Experiment gives Nb2O5 (phase not stated) a band gap of 3.4 eV (approximate). r2SCAN meta-GGA gives Nb2O5 (Pbam) a computed band gap of 2.12 eV.

Measurements on Th3P4 (I-43d) find a band gap of 0.43 eV (Th3P4 type). HSE06 hybrid DFT gives Th3P4 (I-43d) a computed band gap of 0.64 eV.

HSE06 hybrid DFT gives CaAgI3 (R-3c, #167) a computed band gap of 4.15 eV.

r²SCANh predicts that PbHgP2Se6 (P21) has a computed band gap of 2.36 eV.

HSE06 hybrid DFT predicts that K4Au2O (I4/mmm, #139) has a computed band gap of 1.55 eV.

r²SCAN+rVV10 predicts that RbF3 (Pnnm, #58) has a computed band gap of 2.87 eV.

r²SCAN+rVV10 predicts that RbHS (P21/m, #11) has a computed band gap of 3.65 eV.

HSE06 hybrid DFT predicts that BaGaSiH (P3m1) has a computed band gap of 0.98 eV.